Simulation summary

r2SCAN gives C5MoZr4 in #87 a shear modulus of 180 GPa and a tensile modulus of 437 GPa.
HSE06 gives Cu2HgSSe3Sn in #8 a theoretical bandgap energy of 0.41 eV.
HSEsol predicts that GaVO4 in Cmcm has a mean atomic volume of 11.2 Å³ per atom.
r2SCAN predicts that the (021) surface of SrV2O5 in Pmmn has a surface formation energy of 0.85 J/m^2.